Simulation summary

1. rutile tin dioxide in P4_2/mnm, V_O–V_O complex, charge +2, atom: O with 3 Sn at 2.04 to 2.09 Å, 2.8 Å from the defect: PBEsol ΔSCF on r2SCAN geometries (remark: such values missed their lab check) core-level O 1s binding-energy shift (relative to the perfect crystal) 0.77 eV
2. gas-phase dissociative ionization e⁻ + CH2=CMeCOOMe → CH3OC(O)CCH2⁺ (rearranged) + CH3 + 2 e⁻, parent molecule: methyl methacrylate: B2GP-PLYP-D3(BJ)//ωB97X-D3(BJ) (remark: this method's mean absolute error is over its lab check's limit) thermochemical threshold energy at 0 K 12.38 eV
3. reaction N2H4* → 2 NH2* on Ru(0001) precovered with 1.3 (EtCp) per nm², simulation cell of 1.59 nm² in the surface plane: r2SCAN+rVV10//rev-vdW-DF2 (remark: not checked against measurements) reaction energy (each species adsorbed separately) -1.72 eV
4. amorphous In-Ga-Zn oxide (In:Ga:Zn = 1:3:6), Ga atom (with a share of the trapped electrons; neighbours O at 1.85, 1.90 and 1.91 Å; nearest metal Ga at 2.37 Å; 4.1 Å from the defect) at an O vacancy holding one H (charge -1; as H on metal; the missing O was bonded to 1 Ga and 3 Zn; nearest metals Ga at 1.8 Å, Zn at 1.9 Å, Zn at 2.2 Å, Zn at 2.6 Å and Zn at 3.3 Å): DFT (r2SCAN) (remark: such values missed their lab check; a learned potential made the glass; metals trap two of the electrons, and in HSE06 such forms are almost never as stable as charge +1) quadrupole coupling C_Q of ⁷¹Ga -22.6 MHz, field-gradient asymmetry η 0.51
5. m-Hf0.5Zr0.5O2 (100) slab in vacuum (P21/c, 6 cation layers), alternating Hf and Zr planes, 1 O replaced by NH per 27 Å² cell on each surface: r2SCAN+rVV10 (remark: not checked against measurements) surface stress along the cell's 5.21 Å edge (positive if tensile) -0.53 N/m, surface stress perpendicular to the cell's 5.21 Å edge (positive if tensile) -2.10 N/m, magnitude of the shear surface stress along the cell's 5.21 Å edge 0.00 N/m
6. aqueous conversion of [CeF5(H2O)2]⁻ (pentagonal bipyramidal, singlet) to [CeF5(H2O)]⁻ (octahedral, singlet), water in the balanced reaction taken as liquid: LC-ωPBE-D3(BJ)/SMD//B3LYP-D4 with no outer waters (remark: not checked against measurements) standard Gibbs energy change at 25 °C -17.8 kJ/mol
7. clean (110) facet of Mo, bis(acetylacetonato)dioxomolybdenum adsorbed on a full inhibitor layer of (dimethylamino)trimethylsilane (bound by SiMe3(NMe2) → SiC5H14N* + ½ H2; 2.0 per nm²), less one molecule per cell,, lateral cell area: 1.54 nm²: optB88-vdW//r2SCAN+rVV10 (remark: not checked against measurements; its electronic state is in doubt) molecular adsorption energy (negative if bound) -5.21 eV
8. surface reaction Rh(CH2CHCH2)3_ads → Rh(CH2CHCH2)2(CH2CHCH)_ads + H_ads on Rh(111) with 5.1 × 10¹⁴ cm⁻² of preadsorbed O, simulation cell of 1.57 nm² in the surface plane: harmonic transition-state theory on RPBE//rev-vdW-DF2 (remark: may be too fast, as any rise to the separated fragments isn't counted; the reactant is unbound in this method, so this means little) log10 of the forward rate constant in s⁻¹ (200 °C) 2.9, log10 of the forward rate constant in s⁻¹ (300 °C) 4.7, log10 of the forward rate constant in s⁻¹ (400 °C) 5.9
9. antiparallel HfS2/ZrS2 heterobilayer with AbC AcB stacking (HfS2 on top), stacking listed bottom to top, anions in uppercase, layers strained to a common in-plane lattice constant: r2SCAN+rVV10 (remark: not checked against measurements) interlayer spacing between the facing atomic planes 3.074 Å, electrostatic potential step (vacuum above minus below) 48.4 mV, interlayer shear mode of rigid layers 15.3 cm-1, interlayer breathing mode of rigid layers 34.9 cm-1, electron transfer from the lower layer to the upper -1.25 ×10¹² cm⁻²
10. Mg-doped tetragonal (P42/nmc) Hf0.5Zr0.5O2 with Mg on 3.12% of cation sites and compensating vacancies on 1.56% of O sites, epitaxially strained to the (111) plane of the polar phase at 0% biaxial strain, in its own lowest-energy orientation, single Zr16Hf15MgO63 SQS: HSE06 on r2SCAN+rVV10 geometries (remark: the same calculation in r2SCAN+rVV10 missed its lab check) energy relative to the polar Pca21 film 39.8 meV per formula unit
11. Ru(EtCp)2 adsorbed on TiN(111), with a full layer of O in the places of the next N, coverage 0.68 per nm², intact: r2SCAN+rVV10 (remark: an idealized termination; a bond of the surface opens) deformation energy of the surface 1.65 eV, deformation energy of the adsorbate 0.35 eV, interaction energy of the deformed adsorbate and surface -3.20 eV, nonlocal dispersion term of the adsorption energy -0.62 eV
12. oxygen vacancy in amorphous In–Ga–Zn–O (In:Ga:Zn = 3:1:2), electron chemical potential at the CBM, ½O2 as the reservoir: DD-PBE0 (remark: a learned potential made the glass; not checked against measurements) standard deviation over sites of the formation energy (charge +2) 0.60 eV
13. amorphous TiO2 with 4.1 OH per nm², inhibitor layer of acetic acid (bound by AcOH + OH* → C2H3O2* + H2O), 1.46 nm² cell: rev-vdW-DF2//r2SCAN+rVV10 (remark: r2SCAN+rVV10 missed its lab check on layers' densities and losses; one patch of a glass that a learned potential made) reaction energy per added molecule (from 0 to 0.7 per nm²) -0.64 eV, reaction energy per added molecule (from 0.7 to 1.4 per nm²) -0.30 eV, reaction energy per added molecule (from 1.4 to 2 per nm²) -0.09 eV, reaction energy per added molecule (from 2 to 2.7 per nm²) -0.11 eV, reaction energy per added molecule (from 2.7 to 3.4 per nm²) -0.03 eV, reaction energy per added molecule (from 3.4 to 4.1 per nm²) 0.06 eV
14. gaseous Cu(acac)(C2H4), name: (acetylacetonato)(ethylene)copper: B2GP-PLYP-D3(BJ)//ωB97X-D3(BJ) (remark: not checked against measurements) vertical ionization energy 8.24 eV, adiabatic ionization energy 7.87 eV
15. gas-phase reaction Hf(N(CH3)2)3Cp + SiH3OH → Hf(N(CH3)2)3(OSiH3) + CpH, second reactant: a molecular model of a lone silanol, in its smallest model; surface modeled: silica: ωB97X-D3(BJ) Hf-O distance (new bond in the first product) 1.98 Å, Hf-O Mayer bond order (new bond in the first product) 0.93, Hirshfeld charge on the Hf in the first product 0.75 e, H-C distance (new bond in the second product) 1.11 Å, H-C Mayer bond order (new bond in the second product) 0.92
16. monoclinic gallium oxide, C_O, threefold (two tetrahedral Ga neighbors) O site, neutral, C relaxed off the site, 1e20 defects/cm³, 300 K, relaxation-time approximation: HSE06 (partly with r2SCAN force constants) + T-matrix and Boltzmann transport (remark: the same calculation in r2SCAN missed its lab check) phonon frequency (below which 50% of the heat is carried) 2.1 THz, phonon mean free path (below which 50% of the heat is carried) 79 nm
17. CsCl-type RhAl with its (110) face coated by a thin layer of melt-quenched TiN, layer areal density 44 atoms/nm², average of 2 samples, 100 Å² in-plane cell: PBEsol + Boltzmann transport (remark: the same calculation in r2SCAN missed its lab check on pure metals; a learned potential made the layer; so thin a layer can crystallize, which makes the result depend on the cell; a wider cell would probably scatter more) diffuseness 1 - p of electron scattering (share of drift momentum lost, 0 if specular) 0.516, added resistivity times thickness per surface of a thick film (averaged over current directions) 14.30 μΩ cm nm, added resistivity times thickness per surface of a thick film (current along [001]) 16.63 μΩ cm nm, added resistivity times thickness per surface of a thick film (current along [1-10]) 11.92 μΩ cm nm
18. HBr on H-terminated Si(111), all top-layer Si dangling bonds capped by H, molecular adsorbate, areal density 0.87 nm⁻²: r2SCAN+rVV10 shortest nonbonded distance from adsorbate H to surface H 1.88 Å, largest change in Br-H bond length on adsorption 0.008 Å
19. clean InP(001)-(2×4) in the mixed-dimer model, reaction AsH3(g) → AsH2* + H* (dissociative adsorption; AsH2 goes to the In atom and H to the P atom) at the two atoms of one dimer (bare In and bare P), 2.77 nm² slab cell: RPBE//r2SCAN+rVV10 (remark: r2SCAN+rVV10 missed its lab check on barriers) activation barrier (from the adsorbed state) 0.67 eV, transition-state energy (relative to the separated reactants) 0.70 eV, reverse barrier 1.40 eV
20. the reaction CHCCH* → CHCC* + H* on Mo/Si-terminated tetragonal MoSi2(110): optB88-vdW//rev-vdW-DF2 (remark: not checked against measurements) reaction energy (each species adsorbed separately) 0.95 eV
21. aluminum monovacancy on the mixed aluminum–nickel termination of CsCl-type NiAl(110), unreconstructed surface: PBEsol + transition-state theory with r2SCAN vibrations (remark: the same calculation in r2SCAN missed its lab check on pure metals' adatoms) log10 of the defect's own diffusion coefficient in cm²/s at 300 °C (across [001]) -16.9, log10 of the surface mass-transport diffusivity δD in cm³/s at 100 °C (across [001], stoichiometric crystal) -56.0, log10 of the surface mass-transport diffusivity δD in cm³/s at 300 °C (across [001], stoichiometric crystal) -39.6, log10 of the surface mass-transport diffusivity δD in cm³/s at 400 °C (across [001], stoichiometric crystal) -35.1
22. an isolated pair of neutral Ne and Al atoms, lowest electronic state found, the interaction energy over the bare nuclei's repulsion: scalar-relativistic r2SCAN (remark: not checked against measurements) screening function (0.9 Å apart) 0.0250, screening function (1 Å apart) 0.0165, screening function (1.1 Å apart) 0.0110, screening function (1.2 Å apart) 0.00746, screening function (1.3 Å apart) 0.00516, screening function (1.4 Å apart) 0.00367
23. monoclinic hafnium oxide, C_O, 3-coordinate O site, mean O–Hf bond length 2.08 Å, spin-only moments 0 μB (charge +2) and 1 μB (charge +1), charge +2 in a higher-lying local minimum: DFT (r2SCAN) (remark: one charge is never the lowest (negative U); the spin is unsure; a lower electronic state was found) mass-weighted displacement ΔQ between the charge states (+2/+1) 2.61 amu^½ Å, largest displacement of an atom between the charge states (+2/+1) 0.18 Å
24. t-phase HfO2 (space group P42/nmc) with 6.25 cation% Si, epitaxially strained to the (001) plane of the polar phase at -1% biaxial strain, in its own lowest-energy orientation, single Hf30Si2O64 SQS: DFT (r2SCAN) (remark: the same calculation in r2SCAN+rVV10 missed its lab check; the tetragonal cell is distorted, and is tetragonal only on average) mean static permittivity (at fixed strain) 30.1, static permittivity normal to the film (at fixed strain, with its fourfold axis in the film's plane) 33.0, lowest principal static permittivity (at fixed strain) 18.9, middle principal static permittivity (at fixed strain) 31.9, highest principal static permittivity (at fixed strain) 39.4